Simulation summary

Within r2SCAN+D3(BJ), a neutral gallium vacancy in GaAlPSb [P2/m] (32-atom simulation cell, with respect to the elemental phases) is found to have an E_form of 1.08 eV. A neutral silicon interstitial in Sr3Pd3Si [P-1] (28 atoms per supercell) was studied in DFT-r2SCAN, where its maximum atomic displacement in the host lattice equals 0.792 Å.